According to one-shot HSE06 on r2SCAN+rVV10 orbitals and geometries, an isolated slab with 2 metal-atom layers built from bulk P21/c HfO<sub>2</sub> in the (-111) orientation (44 Å² surface cell, 4 × (one O swapped for 2 F) on each of the top and bottom faces) (remark: this method missed its lab check; it may have no barrier to the lower form; only metastable; the k-mesh can miss a band edge) has an IE from the bulk valence band edge (two-face mean) of 10.83 eV.